First-principles data

r2SCAN meta-GGA run on tau-manganese aluminum [P4/mmm], V_{Mn}× defect finished: change in net magnetic moment per vacancy = 3.35 μ_B
r2SCAN meta-GGA run on Cs2Zn3S4 [Ibam], V_{Zn}× defect finished: change in net magnetic moment per vacancy = 0.00 μ_B
r2SCAN+rVV10 run on ScGeTe3 [P21/m], V_{Ge}× defect finished: change in net magnetic moment per vacancy = 0.00 μ_B
r2SCAN meta-GGA run on AgHg2InS4 [I-42m], V_{Ag}× defect finished: change in net magnetic moment per vacancy = 0.00 μ_B